{"compound": "triclinic CuHg2NiF8", "space_group": "P-1, #2", "method": "HSE06", "sizes of the largest moments within atomic spheres (Ni) [μB]": 1.75, "sizes of the largest moments within atomic spheres (Cu) [μB]": 0.81}
{"compound": "triclinic Sr6Cr2RuO12", "space_group": "P-1, #2", "method": "HSE06", "sizes of the largest moments within atomic spheres (Cr) [μB]": 2.02, "sizes of the largest moments within atomic spheres (Ru) [μB]": 1.55, "sizes of the largest moments within atomic spheres (O) [μB]": 0.14}